First-principles data

Task: estimate the DFT (r2SCAN) result for CrMn4Si2 [P4/nmm].
Answer: density 6.11 g/cm³, energy above competing phases 61 meV/atom, cohesive energy 3.91 eV/atom and states at Fermi level 0.65 per eV per atom

Q: What does r2SCAN+rVV10 give for Pd4InAl [P4/nmm]?
A: The density is 10.35 g/cm³, the energy above competing phases is 18 meV/atom, the cohesive energy is 4.71 eV/atom and the states at Fermi level is 0.29 per eV per atom.

Task: estimate the DFT (r2SCAN) result for Zr8Ru2N5 [P4/nmm].
Answer: density 7.81 g/cm³, energy above competing phases 15 meV/atom, cohesive energy 6.96 eV/atom and states at Fermi level 0.30 per eV per atom

Q: What does DFT (r2SCAN) give for Zr3AlN [Cmcm]?
A: The density is 5.97 g/cm³, the energy above competing phases is -44 meV/atom, the cohesive energy is 6.19 eV/atom and the states at Fermi level is 0.51 per eV per atom.

Task: estimate the r2SCAN+U+rVV10 result for alpha-VO(SO4).
Answer: density 3.52 g/cm³ and energy above competing phases 11 meV/atom
As measured, it has a density of 3.36 g/cm³ (α, powder, X-ray density).

Task: estimate the r2SCAN+rVV10 result for Sr2Y3O3N2 [I4/mmm].
Answer: density 5.65 g/cm³, energy above competing phases 92 meV/atom, cohesive energy 6.14 eV/atom and states at Fermi level 0.14 per eV per atom

Q: What does DFT (r2SCAN) give for RbBiO3 [R-3]?
A: The density is 6.19 g/cm³, the energy above competing phases is -56 meV/atom and the cohesive energy is 3.57 eV/atom.

Task: estimate the r2SCAN+rVV10 result for RbZr2OTeSe [P4/mmm].
Answer: density 5.42 g/cm³, energy above competing phases 120 meV/atom, cohesive energy 5.32 eV/atom and states at Fermi level 0.34 per eV per atom